Calculated properties

Calculations on a Zn atom (bonded to 3 O; to 4 O without the defect; 2.39 Å from the defect) at an O vacancy holding one H (charge +1; as H on metal; the missing O was bonded to 4 Zn; nearest metals Zn at 1.7 Å, Zn at 2.0 Å, Zn at 2.4 Å, Zn at 2.6 Å and Zn at 3.4 Å) in amorphous oxide of In and Zn in the atomic ratio 1:3 with HSE06 on r2SCAN geometries (remark: such values missed their lab check; a learned potential made the glass; includes a lasting rearrangement of the glass) yield a nuclear quadrupole coupling constant C_Q of ⁶⁷Zn of 50.5 MHz. With HSE06 on r2SCAN geometries, we obtain for a Zn atom (bonded to 4 O; 3.59 Å from the defect) at interstitial H (charge +1; as a hydroxyl; nearest metals Zn at 2.4 Å, In at 2.7 Å, Zn at 2.9 Å, Ga at 3.0 Å and Zn at 3.0 Å) in amorphous InGaZnO4 quenched at 3 K/ps (remark: such values missed their lab check; a learned potential made the glass; includes a lasting rearrangement of the glass) a nuclear quadrupole coupling constant C_Q of ⁶⁷Zn of 26.3 MHz. With LAK on r2SCAN geometries, we obtain for a Zn atom (bonded to 4 O; 3.27 Å from the defect) at an O vacancy (charge 0; the missing O was bonded to 2 In and 1 Zn; nearest metals In at 1.4 Å, In at 2.1 Å, Zn at 2.2 Å, In at 3.2 Å and Zn at 3.3 Å) in amorphous 5:1:3 indium-gallium-zinc oxide (remark: such values missed their lab check; a learned potential made the glass) a nuclear quadrupole coupling constant C_Q of ⁶⁷Zn of -18.5 MHz. With HSE06 on r2SCAN geometries, we obtain for a Zn atom (bonded to 4 O at 1.93 to 2.01 Å) in amorphous 10:1:1 indium-gallium-zinc oxide (defect-free, quenched sample 4) (remark: such values missed their lab check; a learned potential made the glass) a nuclear quadrupole coupling constant C_Q of ⁶⁷Zn of 26.3 MHz. With LAK on r2SCAN geometries, we obtain for a Zn atom (bonded to 4 O at 1.94 to 2.05 Å) in amorphous In-Ga-Zn oxide (In:Ga:Zn = 1:3:2) (defect-free, quenched sample 4) (remark: such values missed their lab check; a learned potential made the glass; the sign means little, as η is near 1) a nuclear quadrupole coupling constant C_Q of ⁶⁷Zn of 7.5 MHz. Calculations on a Zn atom (bonded to 4 O; 2.88 Å from the defect) at an O vacancy holding two H (charge +2; as one H on metal and a hydroxyl; the missing O was bonded to 4 In; nearest metals In at 2.0 Å, In at 2.2 Å, In at 2.3 Å, In at 2.5 Å and Ga at 3.5 Å) in amorphous 3:1:2 indium-gallium-zinc oxide with r2SCAN (remark: such values missed their lab check; a learned potential made the glass; includes a lasting rearrangement of the glass) yield a nuclear quadrupole coupling constant C_Q of ⁶⁷Zn of 36.0 MHz and an asymmetry η_Q of the quadrupole coupling tensor of 0.29. Calculations on a Zn atom (bonded to 4 O; 2.33 Å from the defect) at interstitial H (charge -1; as H on metal; nearest metals Ga at 1.6 Å, Zn at 1.9 Å, Zn at 2.3 Å, In at 3.0 Å and Zn at 3.2 Å) in amorphous In-Ga-Zn oxide (In:Ga:Zn = 1:1:2) with r2SCAN (remark: such values missed their lab check; a learned potential made the glass; usually not the lowest form at this charge; includes a lasting rearrangement of the glass) yield a nuclear quadrupole coupling constant C_Q of ⁶⁷Zn of 27.6 MHz and an asymmetry η_Q of the quadrupole coupling tensor of 0.19. With r2SCAN with semicore states, we obtain for a Zn atom (bonded to 4 O at 1.94 to 2.05 Å) in amorphous In-Ga-Zn oxide (In:Ga:Zn = 1:1:4) (defect-free, quenched sample 3) (remark: such values missed their lab check; a learned potential made the glass) a nuclear quadrupole coupling constant C_Q of ⁶⁷Zn of -20.9 MHz. With LAK on r2SCAN geometries, we obtain for a Zn atom (bonded to 4 O; 2.92 Å from the defect) at interstitial H (charge -1; as a hydroxyl; nearest metals Zn at 2.5 Å, In at 2.6 Å, In at 2.6 Å, Zn at 2.9 Å and Ga at 3.0 Å) in amorphous 2:2:1 indium-gallium-zinc oxide (remark: such values missed their lab check; a learned potential made the glass; metals trap two of the electrons, and in HSE06 such forms are almost never as stable as charge +1; includes a lasting rearrangement of the glass) a nuclear quadrupole coupling constant C_Q of ⁶⁷Zn of 7.0 MHz. With r2SCAN, we obtain for a Zn atom (bonded to 4 O; 2.58 Å from the defect) at interstitial H (charge +1; as a hydroxyl; nearest metals Zn at 2.4 Å, Zn at 2.6 Å, Zn at 2.6 Å, Zn at 2.6 Å and Zn at 2.7 Å) in amorphous oxide of Ga and Zn in the atomic ratio 1:5 (remark: such values missed their lab check; a learned potential made the glass) a nuclear quadrupole coupling constant C_Q of ⁶⁷Zn of 19.5 MHz and an asymmetry η_Q of the quadrupole coupling tensor of 0.41. Calculations on a Zn atom (bonded to 4 O at 1.92 to 2.00 Å) in amorphous In-Ga-Zn oxide (In:Ga:Zn = 5:1:6) (defect-free, quenched sample 3) with LAK on r2SCAN geometries (remark: such values missed their lab check; a learned potential made the glass) yield a nuclear quadrupole coupling constant C_Q of ⁶⁷Zn of 10.9 MHz. Calculations on a Zn atom (bonded to 4 O; 2.95 Å from the defect) at interstitial H (charge +1; as a hydroxyl; nearest metals Ga at 2.4 Å, In at 2.7 Å, In at 2.8 Å, Ga at 2.9 Å and Zn at 3.0 Å) in amorphous In-Ga-Zn oxide (In:Ga:Zn = 2:1:1) with LAK on r2SCAN geometries (remark: such values missed their lab check; a learned potential made the glass) yield a nuclear quadrupole coupling constant C_Q of ⁶⁷Zn of -25.4 MHz. Calculations on a Zn atom (bonded to 5 O; 3.43 Å from the defect) at interstitial H (charge -1; as a hydroxyl; nearest metals Ga at 2.2 Å, Ga at 2.4 Å, Zn at 2.4 Å, Zn at 2.6 Å and Zn at 2.7 Å) in amorphous Ga-Zn oxide (Ga:Zn = 1:1) with r2SCAN (remark: such values missed their lab check; a learned potential made the glass; metals trap two of the electrons, and in HSE06 such forms are almost never as stable as charge +1; includes a lasting rearrangement of the glass) yield a nuclear quadrupole coupling constant C_Q of ⁶⁷Zn of 12.0 MHz and an asymmetry η_Q of the quadrupole coupling tensor of 0.43. With HSE06 on r2SCAN geometries, we obtain for a Zn atom (bonded to 4 O; 2.82 Å from the defect) at interstitial H (charge -1; as a hydroxyl; nearest metals Zn at 2.4 Å, Zn at 2.4 Å, Zn at 2.6 Å, Zn at 2.8 Å and Zn at 2.9 Å) in amorphous In-Zn oxide (In:Zn = 1:5) (remark: such values missed their lab check; a learned potential made the glass; it may ionize in a larger cell; metals trap two of the electrons, and in HSE06 such forms are almost never as stable as charge +1; includes a lasting rearrangement of the glass) a nuclear quadrupole coupling constant C_Q of ⁶⁷Zn of 10.5 MHz. With HSE06 on r2SCAN geometries, we obtain for a Zn atom (bonded to 5 O; 3.64 Å from the defect) at interstitial H (charge -1; as H on metal; nearest metals Ga at 1.7 Å, Ga at 1.8 Å, In at 2.7 Å, Zn at 3.0 Å and Ga at 3.3 Å) in amorphous 2:1:2 indium-gallium-zinc oxide (remark: such values missed their lab check; a learned potential made the glass; usually not the lowest form at this charge) a nuclear quadrupole coupling constant C_Q of ⁶⁷Zn of -16.4 MHz. With LAK on r2SCAN geometries, we obtain for a Zn atom (bonded to 4 O; to 5 O without the defect; 2.81 Å from the defect) at interstitial H (charge -1; as H on metal; nearest metals Ga at 1.7 Å, In at 2.1 Å, In at 2.4 Å, Zn at 2.8 Å and In at 3.0 Å) in amorphous 1:2:1 indium-gallium-zinc oxide (remark: such values missed their lab check; a learned potential made the glass; usually not the lowest form at this charge; includes a lasting rearrangement of the glass) a nuclear quadrupole coupling constant C_Q of ⁶⁷Zn of 18.5 MHz.